Computed values

| Compound | experiment | Theory | Result |
|---|---|---|---|
| titanium mononitride | shear modulus 192 GPa (cubic), Young's modulus 450 GPa (298 K), C11 625 GPa (cubic), C12 171 GPa (cubic) | DFT-PBE | DOS within ~0.2 eV of EF 0.428 states/eV per atom; mean carrier speed at the Fermi energy 6.964 10⁵ m/s; VRH shear modulus G 188.2 GPa; VRH Young's modulus 460.6 GPa; elastic stiffness constant C11 581.9 GPa; elastic stiffness constant C12 125.3 GPa |
| 1T-tantalum diselenide | - | r2SCAN+rVV10 | DOS within ~0.2 eV of EF 0.512 states/eV per atom; mean carrier speed at the Fermi energy 5.253 10⁵ m/s; VRH shear modulus G 29.84 GPa; VRH Young's modulus 72.57 GPa; total energy per atom referenced to the 2H (trigonal prismatic) polymorph 17.89 meV atom⁻¹; Hill-averaged Poisson ratio 0.216 |